Simulation summary

At the r²SCAN-D4//ωB97X-D3(BJ) level, H atom loss from gaseous NbH₃ to form NbH₂ (remark: not checked against measurements; a structure keeps a stray imaginary mode) shows a 0 K bond dissociation energy of 2.67 eV.

At the r²SCAN-D4//ωB97X-D3(BJ) level, I atom loss from gaseous SiFClI to form SiFCl (remark: not checked against measurements) shows a 0 K bond dissociation energy of 1.63 eV.